Relaxed structures from a DFT study of these cases:
- C on Si's site with added F near the interface of nitrided SiO2 on the polar faces of 4H-SiC
- C on Si's site near the interface of nitrided SiO2 on the polar faces of 4H-SiC

They can include metastable forms and reference structures, such as a clean host or a free molecule. Learned potentials proposed many of the starting structures, and made any amorphous part.

A periodic cell (C84FH3N13O62Si121, charge +1), relaxed in r2SCAN:
284
Lattice="11.0972 0 0 -0.4268 11.089 0 -0.4669 -0.38 26.8402" pbc="T T T"
C 7.993 0.7 0.543
C 2.034 2.056 0.71
C 6.351 6.511 0.749
C 3.295 7.284 0.683
C 0.217 7.944 0.676
C 10.138 2.937 0.795
N 5.017 1.376 0.921
C 1.226 5.054 0.859
N 8.384 8.782 0.881
N 5.418 9.562 0.859
N 2.461 10.247 0.936
N 10.552 10.968 0.894
N 7.105 3.605 0.973
N 4.205 4.283 0.967
N 9.259 5.819 1.007
Si 7.115 10.005 1.242
Si 1.587 0.322 1.346
Si 9.737 1.133 1.298
Si 6.692 1.9 1.346
Si 3.767 2.588 1.348
Si 5.038 7.848 1.265
Si 2.005 8.546 1.315
Si 10.055 9.285 1.282
Si 4.152 10.754 1.346
Si 0.773 3.328 1.416
Si 8.786 4.131 1.427
Si 5.852 4.774 1.429
Si 2.955 5.511 1.416
Si 8.058 7.072 1.394
Si -0.148 6.245 1.455
C 1.591 0.374 3.241
C 9.694 1.129 3.209
C 6.722 1.855 3.243
C 3.726 2.592 3.25
C 5.006 7.769 3.19
C 2.006 8.49 3.216
C 10.135 9.233 3.202
C 7.142 10.025 3.181
C 4.159 10.729 3.237
C 0.756 3.33 3.288
C 8.841 4.083 3.301
C 5.866 4.825 3.3
C 2.894 5.558 3.289
C -0.109 6.281 3.311
C 7.99 7.053 3.275
Si 6.711 8.296 3.85
Si 3.724 9.002 3.844
Si 0.735 9.729 3.847
Si 8.85 10.483 3.835
Si 6.293 0.137 3.865
Si 3.307 0.868 3.864
Si 0.309 1.601 3.867
Si 8.42 2.348 3.886
Si 5.438 3.088 3.892
Si 2.463 3.824 3.903
Si 10.558 4.555 3.914
Si 7.566 5.326 3.916
Si 4.594 6.06 3.896
Si 1.603 6.78 3.892
Si 9.701 7.531 3.891
C 0.744 9.724 5.745
C 6.298 0.138 5.773
C 3.319 0.873 5.756
C 0.313 1.6 5.766
C 8.43 2.345 5.795
C 5.445 3.093 5.79
C 2.455 3.827 5.797
C 10.559 4.559 5.801
C 7.565 5.324 5.803
C 4.589 6.062 5.79
C 1.598 6.782 5.788
C 9.7 7.525 5.784
C 6.708 8.284 5.769
C 3.727 9.002 5.759
C 8.854 10.475 5.756
Si 1.613 0.363 6.325
Si 9.711 1.102 6.391
Si 6.719 1.859 6.411
Si 3.739 2.596 6.396
Si 0.744 3.324 6.401
Si 8.841 4.085 6.401
Si 5.859 4.826 6.417
Si 2.885 5.559 6.407
Si -0.115 6.292 6.398
Si 7.989 7.051 6.41
Si 5.007 7.784 6.406
Si 2.024 8.503 6.389
Si 10.137 9.243 6.379
Si 7.144 10 6.4
Si 4.166 10.728 6.38
C 1.638 0.348 8.186
C 9.724 1.093 8.319
C 6.722 1.869 8.312
C 3.737 2.597 8.29
C 0.737 3.314 8.305
C 8.826 4.095 8.279
C 5.846 4.828 8.314
C 2.881 5.557 8.293
C -0.12 6.288 8.282
C 7.991 7.058 8.313
C 5.003 7.784 8.305
C 2.025 8.499 8.299
C 10.15 9.239 8.285
C 7.147 10.007 8.311
C 4.177 10.731 8.285
Si 2.041 2.043 8.85
Si -0.456 10.952 8.816
Si 7.997 0.641 8.947
Si 5.009 1.37 8.933
Si 10.08 2.852 8.881
Si 7.127 3.607 8.938
Si 4.14 4.324 8.948
Si 1.172 5.071 8.893
Si 9.271 5.815 8.928
Si 6.277 6.557 8.943
Si 3.303 7.274 8.948
Si 0.319 7.99 8.928
Si 8.436 8.788 8.933
Si 5.439 9.498 8.944
Si 2.478 10.224 8.864
C 2.001 1.797 10.749
C 10.004 2.93 10.735
C 0.03 10.774 10.73
C 4.976 1.381 10.836
C 7.107 3.634 10.842
C 1.165 5.018 10.755
C 9.259 5.857 10.836
C 6.271 6.572 10.842
C 0.328 7.932 10.841
C 8.473 8.858 10.834
C 2.419 10.311 10.821
C 7.939 0.679 10.859
C 4.101 4.301 10.86
C 3.278 7.285 10.859
C 5.416 9.505 10.852
C 1.803 0.266 11.055
Si 0.702 3.229 11.174
Si 7.989 7.103 11.446
F 10.764 0.61 11.546
Si 6.628 1.931 11.479
Si 3.653 2.548 11.489
Si 8.806 4.17 11.467
Si 5.824 4.845 11.493
Si 2.824 5.536 11.497
Si -0.11 6.224 11.497
Si 4.979 7.771 11.506
Si 1.988 8.511 11.492
Si 10.236 9.182 11.496
Si 7.121 10.03 11.487
Si 4.148 10.757 11.48
Si 9.357 1.499 11.649
C 0.699 3.308 12.895
C 6.625 1.936 13.348
C 7.972 7.114 13.305
C 3.633 2.621 13.39
C 8.85 4.112 13.395
C 5.86 4.868 13.401
C 2.793 5.525 13.427
C -0.151 6.277 13.438
C 4.942 7.755 13.423
C 1.941 8.527 13.372
C 10.104 9.372 13.382
C 7.077 10.052 13.363
C 4.088 10.746 13.368
C 9.591 1.3 13.473
C 1.523 0.455 13.753
Si 2.174 3.759 13.903
Si -0.402 4.414 13.914
Si 7.611 5.397 13.943
Si 3.652 9.012 13.944
Si 6.209 0.2 13.98
Si 0.324 1.863 13.989
Si 5.354 3.168 14.014
Si 9.654 7.626 13.969
Si 6.666 8.305 13.991
Si 8.759 10.614 13.973
Si 3.264 0.907 14.073
Si 8.3 2.463 14.069
Si 4.513 5.997 14.072
Si 1.54 6.758 14.09
Si 0.704 9.795 14.125
C 0.704 3.375 15.219
H 6.683 8.295 15.471
O 7.887 5.52 15.554
O 3.462 8.946 15.565
O 8.536 10.793 15.609
N 6.28 0.436 15.717
O 3.644 0.998 15.681
O 8.283 2.276 15.697
O 4.513 5.714 15.71
N 9.476 7.817 15.675
N 5.336 3.146 15.766
N 1.607 6.795 15.865
N 0.722 9.408 15.857
Si 7.889 0.78 16.254
Si 5.049 1.506 16.332
H 0.695 3.394 16.308
Si 2.119 8.429 16.323
Si 8.947 6.364 16.446
O 10.311 5.468 16.684
Si -0.638 8.787 16.733
Si 4.977 4.534 16.758
Si 0.578 6.252 17.183
O 6.102 5.205 17.72
O -0.003 7.675 17.742
O 7.889 0.837 17.827
O 8.198 6.816 17.772
O 2.595 8.385 17.843
O 4.929 1.568 17.946
O 3.889 3.96 17.858
O 9.744 9.705 17.852
O 1.132 5.641 18.599
Si 6.856 6.368 18.55
O 5.932 7.686 18.728
Si 3.99 2.62 18.785
O 0.268 0.663 18.853
O 2.521 1.986 18.985
Si 10.002 10.479 19.247
Si 7.606 0.375 19.34
O 2.054 10.41 19.35
Si 2.454 8.843 19.375
O 6.005 10.342 19.393
Si 1.72 0.736 19.58
O 8.997 -0.247 19.834
Si 5.512 8.835 19.793
O 7.428 5.799 19.94
Si 0.67 6.36 20.027
O 3.921 8.776 20.036
O 10.131 6.207 20.119
O 1.413 7.822 20.096
O 7.403 1.738 20.177
O 4.623 2.846 20.243
O -0.375 9.801 20.57
Si 8.796 5.521 20.765
O 8.921 3.896 20.898
O 1.432 0.846 21.185
O 6.209 8.428 21.187
Si 7.917 2.712 21.378
O 1.191 5.633 21.385
Si 5.125 2.623 21.761
Si 0.213 10.66 21.84
O 6.546 3.383 21.946
O 5.423 1.072 22.158
O 8.564 6.167 22.219
O 7.579 10.423 22.18
O 8.658 1.832 22.523
Si 6.593 9.202 22.537
O 10.525 0.029 22.781
O 3.977 3.119 22.767
O 1.264 9.889 22.806
Si 8.971 0.318 23.012
Si 1.294 5.776 22.988
O 5.295 9.81 23.274
O 2.352 6.915 23.434
Si 5.27 0.242 23.54
Si 7.724 6.616 23.502
O 7.331 8.17 23.494
O 1.824 4.372 23.561
O 6.394 5.705 23.662
O -0.1 6.131 23.719
O 3.71 0.228 23.884
Si 3.179 3.663 24.047
Si 2.035 10.348 24.163
O 8.627 0.006 24.583
O 4.591 7.315 24.704
O 6.137 0.876 24.779
O 4.196 4.679 24.791
Si 5.297 5.857 24.827
O 8.634 6.519 24.815
Si 2.992 7.516 24.782
O 2.572 9.05 24.938
O 1.501 0.12 25.132
O 2.648 2.532 25.077
Si 10.13 6.047 25.082
O -0.055 2.148 25.204
O 8.268 2.371 25.352
Si 7.6 0.868 25.507
O 9.997 4.465 25.46
Si 1.423 1.645 25.672
Si 9.738 2.909 25.811
O 2.526 6.689 26.112
O -0.281 7.14 26.11
O 6.141 5.852 26.203
H 0.803 4.68 26.609

A periodic cell (C84FH3N13O62Si121, charge +1), relaxed in r2SCAN:
284
Lattice="11.0972 0 0 -0.4268 11.089 0 -0.4669 -0.38 26.8402" pbc="T T T"
C 7.981 0.709 0.531
C 2.019 2.066 0.71
C 3.282 7.294 0.683
C 0.204 7.956 0.675
C 10.124 2.948 0.788
C 6.337 6.524 0.75
N 5 1.385 0.912
C 1.211 5.067 0.855
N 8.368 8.792 0.877
N 5.401 9.572 0.854
N 2.445 10.257 0.931
N 10.537 10.978 0.887
N 7.088 3.617 0.964
N 4.188 4.293 0.966
N 9.245 5.832 1.001
Si 7.098 10.014 1.237
Si 1.57 0.331 1.344
Si 9.721 1.143 1.291
Si 6.676 1.91 1.334
Si 3.752 2.597 1.346
Si 5.023 7.859 1.267
Si 1.99 8.557 1.314
Si 10.039 9.295 1.277
Si 4.135 10.764 1.342
Si 0.758 3.341 1.411
Si 8.771 4.144 1.418
Si 5.836 4.785 1.426
Si 2.94 5.523 1.415
Si 8.043 7.084 1.394
Si -0.163 6.258 1.453
C 1.572 0.385 3.235
C 9.674 1.141 3.198
C 6.703 1.865 3.231
C 3.709 2.602 3.246
C 4.988 7.78 3.19
C 1.989 8.501 3.214
C 10.116 9.244 3.195
C 7.122 10.035 3.174
C 4.139 10.74 3.233
C 0.74 3.345 3.28
C 8.824 4.097 3.29
C 5.849 4.837 3.297
C 2.878 5.571 3.287
C -0.125 6.295 3.308
C 7.973 7.065 3.274
Si 6.693 8.306 3.848
Si 3.705 9.013 3.844
Si 0.714 9.74 3.843
Si 8.83 10.493 3.826
Si 6.273 0.148 3.86
Si 3.286 0.878 3.861
Si 0.29 1.615 3.854
Si 8.399 2.362 3.872
Si 5.421 3.098 3.886
Si 2.449 3.837 3.897
Si 10.539 4.57 3.907
Si 7.549 5.337 3.913
Si 4.577 6.071 3.896
Si 1.585 6.792 3.892
Si 9.683 7.544 3.891
C 0.288 1.62 5.744
C 0.718 9.736 5.74
C 8.828 10.487 5.741
C 6.274 0.147 5.769
C 3.292 0.884 5.755
C 8.402 2.362 5.772
C 5.427 3.103 5.784
C 2.442 3.843 5.788
C 10.539 4.578 5.792
C 7.548 5.334 5.802
C 4.572 6.073 5.792
C 1.58 6.795 5.788
C 9.68 7.539 5.784
C 6.687 8.291 5.766
C 3.705 9.013 5.759
Si 1.575 0.378 6.316
Si 9.68 1.121 6.361
Si 6.701 1.867 6.404
Si 3.723 2.608 6.386
Si 0.726 3.344 6.377
Si 8.824 4.093 6.394
Si 5.843 4.834 6.416
Si 2.868 5.572 6.409
Si -0.134 6.309 6.399
Si 7.97 7.06 6.41
Si 4.986 7.795 6.409
Si 2 8.518 6.388
Si 10.109 9.261 6.378
Si 7.121 10.006 6.395
Si 4.14 10.74 6.38
C 1.578 0.375 8.174
C 9.682 1.119 8.249
C 6.703 1.87 8.307
C 3.726 2.611 8.282
C 0.726 3.344 8.27
C 8.82 4.098 8.275
C 5.835 4.832 8.317
C 2.866 5.574 8.302
C -0.137 6.312 8.288
C 7.972 7.059 8.315
C 4.981 7.793 8.312
C 1.996 8.52 8.297
C 10.112 9.263 8.282
C 7.117 10.006 8.303
C 4.138 10.743 8.289
Si -0.113 -0.096 8.826
Si 2.018 2.079 8.797
Si 2.42 10.253 8.849
Si 7.989 0.637 8.928
Si 4.995 1.377 8.932
Si 10.086 2.85 8.852
Si 7.123 3.604 8.931
Si 4.128 4.333 8.949
Si 1.155 5.091 8.893
Si 9.258 5.817 8.927
Si 6.26 6.562 8.945
Si 0.286 8.028 8.933
Si 8.408 8.79 8.937
Si 5.405 9.511 8.947
Si 3.276 7.299 8.955
C 0.112 -0.031 10.744
C 1.983 1.85 10.693
C 10.079 2.852 10.711
C 8.044 0.641 10.836
C 5.011 1.381 10.842
C 7.131 3.61 10.83
C 1.158 5.048 10.768
C 9.262 5.815 10.832
C 6.256 6.567 10.848
C 8.441 8.83 10.845
C 2.264 10.399 10.784
C 1.595 0.394 10.857
C 4.098 4.303 10.871
C 3.242 7.327 10.877
C 0.274 8.006 10.851
C 5.362 9.526 10.866
Si 0.72 3.25 11.174
Si 9.797 1.163 11.433
Si 6.729 1.884 11.45
Si 8.855 4.08 11.435
Si 7.993 7.074 11.444
Si 3.678 2.534 11.49
Si 5.844 4.824 11.482
Si 2.821 5.556 11.5
Si -0.128 6.263 11.485
Si 4.962 7.78 11.509
Si 1.923 8.569 11.505
Si 10.192 9.317 11.482
Si 7.112 10.027 11.468
Si 4.072 10.79 11.485
F 1.53 0.252 12.727
C 0.769 3.244 12.917
C 9.765 1.172 13.342
C 6.695 1.892 13.321
C 7.997 7.074 13.312
C 3.668 2.587 13.434
C 8.907 4.06 13.352
C 5.893 4.84 13.39
C 2.818 5.519 13.433
C -0.128 6.262 13.431
C 4.955 7.742 13.434
C 1.94 8.537 13.418
C 10.148 9.338 13.425
C 7.111 10.024 13.358
C 4.088 10.74 13.413
Si 8.424 2.362 13.924
Si 2.214 3.757 13.924
Si -0.369 4.409 13.885
Si 7.655 5.337 13.925
Si 6.263 0.176 13.977
Si 5.44 3.138 14.013
Si 9.676 7.589 13.98
Si 6.693 8.277 13.989
Si 3.664 8.989 13.982
Si 8.821 10.56 13.96
Si 0.307 1.907 14.123
Si 4.548 5.975 14.066
Si 1.555 6.732 14.109
C 1.557 0.45 14.22
Si 3.384 0.918 14.25
Si 0.696 9.693 14.319
C 0.695 3.442 15.244
O 7.922 5.44 15.542
H 6.713 8.271 15.47
O 8.459 2.19 15.565
O 3.461 8.901 15.606
O 8.623 10.736 15.6
N 6.379 0.428 15.718
O 4.544 5.684 15.702
N 9.512 7.74 15.698
O 3.77 1.013 15.83
N 5.46 3.14 15.771
N 1.611 6.72 15.894
N 0.741 9.309 16.007
Si 8.004 0.756 16.218
H 0.657 3.485 16.329
Si 5.214 1.522 16.393
Si 8.965 6.284 16.449
Si 2.155 8.324 16.391
O 10.318 5.39 16.728
Si 5.021 4.515 16.752
Si 10.45 8.682 16.818
Si 0.586 6.168 17.222
O 6.109 5.192 17.745
O 7.984 0.879 17.793
O 3.91 3.915 17.814
O 8.214 6.765 17.763
O -0.005 7.574 17.817
O 2.662 8.228 17.894
O 9.709 9.61 17.91
O 5.106 1.609 18.006
O 1.155 5.565 18.637
Si 6.871 6.363 18.555
O 5.961 7.694 18.699
O 0.319 0.59 18.795
Si 4.043 2.601 18.778
O 2.604 1.881 18.9
Si 7.645 0.409 19.302
O 2.074 10.321 19.301
O 6.063 10.35 19.331
Si 10.017 10.453 19.255
Si 2.505 8.769 19.401
Si 1.773 0.663 19.522
O 9.036 -0.18 19.836
Si 5.565 8.85 19.766
O 7.435 5.821 19.957
O 7.395 1.757 20.148
O 10.147 6.196 20.14
Si 0.689 6.316 20.052
O 1.459 7.767 20.138
O 3.979 8.781 20.052
O 4.582 2.884 20.26
O -0.368 9.785 20.583
Si 8.802 5.523 20.777
O 8.918 3.897 20.886
O 1.488 0.812 21.123
O 6.287 8.449 21.145
Si 7.906 2.719 21.363
O 1.192 5.582 21.411
Si 5.112 2.644 21.766
Si 0.237 10.671 21.827
O 6.539 3.397 21.929
O 5.413 1.089 22.14
O 8.57 6.156 22.234
O 7.631 10.421 22.177
O 8.64 1.843 22.512
Si 6.628 9.211 22.514
O 10.559 0.1 22.752
O 3.976 3.134 22.786
O 1.269 9.898 22.807
Si 8.998 0.341 23.005
Si 1.289 5.767 23.011
O 5.31 9.818 23.216
O 2.345 6.916 23.433
Si 5.277 0.242 23.515
Si 7.722 6.617 23.507
O 7.327 8.17 23.488
O 1.818 4.375 23.61
O 6.39 5.707 23.665
O -0.107 6.138 23.724
O 3.723 0.222 23.879
Si 3.182 3.668 24.074
Si 2.039 10.355 24.165
O 8.657 0.025 24.575
O 4.585 7.322 24.694
O 6.153 0.864 24.751
O 4.201 4.684 24.812
Si 5.295 5.868 24.831
O 8.627 6.531 24.824
Si 2.987 7.52 24.78
O 2.568 9.053 24.939
O 1.502 0.129 25.127
O 2.659 2.525 25.091
Si 10.123 6.056 25.087
O -0.056 2.16 25.2
O 8.264 2.38 25.34
Si 7.608 0.871 25.494
O 9.988 4.474 25.456
Si 1.418 1.651 25.676
Si 9.732 2.917 25.807
O 2.521 6.694 26.11
O -0.287 7.151 26.109
O 6.14 5.878 26.204
H 0.792 4.695 26.605

A periodic cell (C84FH3N13O62Si121, charge +1), relaxed in r2SCAN:
284
Lattice="11.0972 0 0 -0.4268 11.089 0 -0.4669 -0.38 26.8402" pbc="T T T"
C 7.992 0.717 0.548
C 2.033 2.075 0.714
C 3.292 7.305 0.692
C 0.213 7.967 0.685
C 10.135 2.954 0.796
C 6.347 6.532 0.752
N 5.014 1.395 0.927
C 1.221 5.076 0.863
N 8.382 8.806 0.892
N 5.413 9.585 0.871
N 2.458 10.269 0.946
N 10.551 10.989 0.902
N 7.101 3.623 0.972
N 4.2 4.303 0.973
N 9.257 5.841 1.009
Si 9.735 1.152 1.306
Si 6.69 1.918 1.349
Si 5.034 7.871 1.274
Si 2.001 8.57 1.327
Si 10.053 9.308 1.294
Si 7.111 10.027 1.255
Si 1.584 0.343 1.358
Si 3.765 2.606 1.355
Si 0.77 3.349 1.418
Si 8.783 4.151 1.425
Si 5.849 4.795 1.43
Si 2.951 5.534 1.421
Si 8.056 7.095 1.399
Si 4.147 10.776 1.36
Si -0.151 6.269 1.461
C 9.693 1.151 3.217
C 6.722 1.872 3.246
C 5.001 7.794 3.199
C 1.999 8.519 3.232
C 10.134 9.261 3.215
C 7.136 10.048 3.193
C 1.587 0.398 3.254
C 3.724 2.611 3.257
C 0.753 3.354 3.29
C 8.838 4.104 3.296
C 5.865 4.85 3.298
C 2.89 5.587 3.292
C -0.112 6.311 3.315
C 7.989 7.078 3.278
C 4.15 10.752 3.253
Si 8.845 10.506 3.848
Si 6.282 0.158 3.881
Si 3.296 0.89 3.886
Si 0.308 1.624 3.879
Si 8.419 2.369 3.889
Si 5.442 3.11 3.886
Si 2.463 3.852 3.898
Si 10.552 4.585 3.907
Si 7.568 5.349 3.913
Si 4.593 6.084 3.896
Si 1.598 6.809 3.902
Si 9.698 7.562 3.901
Si 6.707 8.317 3.857
Si 3.717 9.026 3.862
Si 0.73 9.76 3.873
C 6.277 0.154 5.795
C 3.301 0.899 5.788
C 0.311 1.631 5.78
C 8.43 2.363 5.794
C 5.459 3.118 5.774
C 2.46 3.862 5.783
C 10.551 4.599 5.785
C 7.574 5.348 5.797
C 4.592 6.086 5.789
C 1.594 6.817 5.8
C 9.698 7.566 5.795
C 6.703 8.303 5.773
C 3.715 9.024 5.781
C 0.735 9.764 5.785
C 8.844 10.499 5.765
Si 1.593 0.398 6.389
Si 9.71 1.121 6.404
Si 6.721 1.877 6.412
Si 3.756 2.634 6.373
Si 0.739 3.374 6.371
Si 8.845 4.104 6.396
Si 5.871 4.849 6.404
Si 2.887 5.59 6.399
Si -0.124 6.33 6.397
Si 7.99 7.073 6.411
Si 5.003 7.805 6.413
Si 2.013 8.537 6.426
Si 10.126 9.284 6.418
Si 7.134 10.016 6.408
Si 4.137 10.746 6.42
C 3.774 2.649 8.245
C 0.737 3.387 8.247
C 1.602 0.412 8.3
C 9.723 1.105 8.309
C 6.722 1.874 8.309
C 8.841 4.102 8.275
C 5.877 4.852 8.296
C 2.889 5.596 8.286
C -0.133 6.333 8.279
C 7.997 7.068 8.312
C 5 7.801 8.312
C 2.001 8.539 8.342
C 10.135 9.287 8.33
C 7.13 10.011 8.311
C 4.119 10.743 8.345
Si 2.059 2.158 8.762
Si 8.007 0.639 8.94
Si 5.006 1.388 8.924
Si 10.109 2.853 8.854
Si 7.145 3.608 8.926
Si 4.178 4.377 8.916
Si 1.172 5.141 8.867
Si 9.274 5.818 8.929
Si 6.29 6.576 8.939
Si 8.42 8.793 8.945
Si -0.06 -0.099 8.978
Si 3.296 7.31 8.954
Si 0.288 8.03 8.962
Si 5.417 9.517 8.951
Si 2.39 10.261 8.993
C 2.17 2.493 10.569
C 10.114 2.836 10.707
C 1.171 5.201 10.739
C 8.044 0.629 10.84
C 4.983 1.383 10.823
C 7.146 3.601 10.826
C 4.218 4.435 10.83
C 9.271 5.795 10.839
C 6.299 6.586 10.84
C 8.415 8.798 10.845
C 3.286 7.303 10.865
C 0.256 8.004 10.881
C 5.373 9.517 10.853
C 0.082 -0.145 10.97
C 2.236 10.245 10.986
Si 0.702 3.487 11.124
Si 6.723 1.869 11.441
Si 3.831 2.744 11.425
Si 8.868 4.053 11.44
Si 9.784 1.134 11.477
F 1.96 1.38 11.531
Si 5.912 4.868 11.479
Si 2.863 5.575 11.492
Si -0.139 6.286 11.509
Si 8.001 7.055 11.451
Si 4.991 7.771 11.504
Si 1.952 8.436 11.533
Si 10.108 9.233 11.529
Si 7.108 10.01 11.468
Si 4.077 10.747 11.49
C 1.469 -0.119 11.671
C 0.749 3.279 12.838
C 6.681 1.858 13.306
C 3.686 2.581 13.317
C 7.99 7.025 13.317
C 1.549 0.208 13.382
C 9.723 1.133 13.355
C 8.904 4.012 13.358
C 5.909 4.81 13.394
C 2.831 5.466 13.426
C 4.965 7.701 13.424
C 1.958 8.406 13.405
C 10.085 9.246 13.427
C 7.099 9.985 13.351
C 4.13 10.673 13.354
C -0.131 6.201 13.464
Si 0.365 1.757 13.832
Si 3.313 0.83 13.936
Si 8.399 2.327 13.938
Si 2.225 3.689 13.863
Si -0.367 4.316 13.896
Si 7.663 5.295 13.939
Si 6.244 0.136 13.951
Si 5.418 3.102 13.987
Si 9.659 7.522 13.998
Si 6.694 8.238 13.989
Si 3.672 8.941 13.95
Si 8.788 10.513 13.976
Si 4.556 5.937 14.063
Si 1.567 6.667 14.115
Si 0.69 9.619 14.12
C 0.774 3.194 15.159
H 6.707 8.237 15.469
O 3.574 0.954 15.566
O 8.361 2.163 15.574
O 7.954 5.401 15.551
O 3.476 8.91 15.572
O 8.515 10.713 15.601
N 6.258 0.39 15.687
N 5.333 3.077 15.741
O 4.551 5.662 15.701
N 9.496 7.718 15.704
N 1.637 6.735 15.888
N 0.729 9.364 15.856
Si 7.88 0.732 16.212
H 0.766 3.142 16.247
Si 4.992 1.435 16.271
Si 2.137 8.379 16.328
Si 8.986 6.256 16.464
Si 4.991 4.471 16.743
O 10.364 5.38 16.709
Si -0.633 8.714 16.741
Si 0.613 6.193 17.209
O 6.105 5.139 17.725
O 7.87 0.847 17.785
O 3.887 3.904 17.826
O 8.215 6.711 17.777
O 0.024 7.62 17.75
O 2.598 8.361 17.848
O 4.832 1.475 17.882
O 9.751 9.638 17.852
Si 6.855 6.314 18.549
O 1.161 5.604 18.635
Si 3.953 2.559 18.749
O 5.942 7.647 18.704
O 0.246 0.617 18.838
O 2.469 1.965 18.957
Si 9.986 10.433 19.241
Si 7.59 0.354 19.294
O 5.991 10.317 19.33
Si 2.453 8.822 19.38
O 2.045 10.387 19.351
Si 1.694 0.707 19.569
Si 5.517 8.81 19.758
O 8.541 10.795 19.788
O 7.414 5.785 19.961
Si 0.671 6.34 20.045
O 3.928 8.75 20.021
O 7.396 1.705 20.149
O 10.13 6.182 20.118
O 1.409 7.807 20.105
O 4.602 2.763 20.204
O -0.4 9.781 20.581
Si 8.793 5.494 20.765
O 8.911 3.867 20.868
O 1.413 0.831 21.171
O 6.219 8.431 21.155
Si 7.896 2.691 21.348
O 1.183 5.623 21.407
Si 5.103 2.601 21.733
Si 0.195 10.653 21.843
O 6.52 3.375 21.888
O 5.42 1.063 22.158
O 8.577 6.119 22.23
O 7.586 10.414 22.165
O 8.624 1.826 22.512
Si 6.597 9.194 22.513
O 3.958 3.122 22.733
O 10.514 0.046 22.778
O 1.247 9.889 22.813
Si 8.957 0.319 23.008
Si 1.29 5.776 23.008
O 5.303 9.801 23.262
O 2.35 6.917 23.439
Si 5.27 0.23 23.539
Si 7.73 6.6 23.498
O 7.334 8.152 23.457
O 1.82 4.373 23.58
O 6.399 5.692 23.666
O -0.1 6.141 23.737
O 3.709 0.216 23.875
Si 3.183 3.657 24.037
Si 2.027 10.349 24.166
O 8.614 0.005 24.577
O 4.591 7.312 24.692
O 6.133 0.869 24.779
O 4.206 4.668 24.778
Si 5.297 5.855 24.825
O 8.631 6.534 24.819
Si 2.993 7.52 24.785
O 2.568 9.052 24.941
O 1.499 0.126 25.135
O 2.659 2.522 25.067
Si 10.125 6.059 25.096
O -0.051 2.163 25.206
O 8.271 2.371 25.347
Si 7.597 0.871 25.508
O 9.988 4.476 25.464
Si 1.426 1.653 25.674
Si 9.737 2.917 25.813
O 2.531 6.7 26.12
O -0.287 7.159 26.119
O 6.133 5.867 26.206
H 0.799 4.702 26.613
